Computed values

## C12H20Si2 (#20)
r2SCAN+rVV10 results
linear pressure coefficient of Eg: 256 meV/GPa
theoretical change in band gap per unit volumetric strain: -2.36 eV
theoretical V(∂Eg^dir/∂V): -2.39 eV
hydrostatic bulk modulus: 9.2 GPa

## Si(PO4)(OH) (#15)
r²SCAN results
cell volume per atom: 8.8 Å³ per atom

## intermetallic CaY3In2 (#51)
r²SCAN results
nearest-neighbour bond length d(Y–In): 3.10 Å
shortest Ca–Ca distance: 3.41 Å
shortest Y–Y distance: 3.41 Å

## intermetallic BaNiIn2 (#63)
r²SCAN results
hyperbolic window width: 0.00 eV
interband ε2 averaged over 800–2500 nm: 33

## PdSi3As2 (#1)
r²SCAN results
400–700 nm absorption cross section per volume of a sphere in water in the small-particle limit: 8.9 μm²/μm³
700–1350 nm absorption cross section per volume of a sphere in water in the small-particle limit: 2.3 μm²/μm³

## intermetallic Mg2In3Bi2 (#12)
r2SCAN+rVV10 results
hyperbolic window width: 0.00 eV
interband ε2 averaged over 800–2500 nm: 63

## C18H22N8O2S2 (#2)
r2SCAN+rVV10 shifted to the HSE06 gap results
n(0): 1.81
electronic part of the relative permittivity (εel): 3.28
refractive index at 589 nm: 1.86
Δn(λ → ∞): 0.412
birefringence at a wavelength of 589 nm: 0.480
Abbe number: 21

## cesium copper scandium chloride Cs2CuScCl6 (#225)
r2SCAN+rVV10 results
occupied Cl 3p band centre relative to the VBM: -3.62 eV

## lanthanum manganese nitride La2MnN3 (#1)
r²SCAN results
La 5d partial density of states at the Fermi level per eV per La atom: 0.080
La 4f partial density of states at the Fermi level per eV per La atom: 0.022
Mn 3d partial density of states at the Fermi level per eV per Mn atom: 0.26
N 2p partial density of states at the Fermi level per eV per N atom: 0.070

## intermetallic BaLa2Ru (#160)
r²SCAN results
bare intraband plasma frequency ħω_p: 1.56 eV
energy of the lowest-lying plasmon: 9.49 eV
solar absorptivity of the opaque material: 47 %
light transmittance τv of a 10 nm layer: 26 %
hyperbolic window width: 0.00 eV
interband ε2 averaged over 800–2500 nm: 29

## intermetallic MgIn15Bi4 (#123)
r2SCAN+rVV10 results
ρλ figure of merit along the worst transport axis: 23.5 ×10⁻¹⁶ Ω m²

## Ca3Si2N2 (#11)
r²SCAN results
ε″ (interband, 3 eV): 5.9
ε″ (interband, 5 eV): 6.1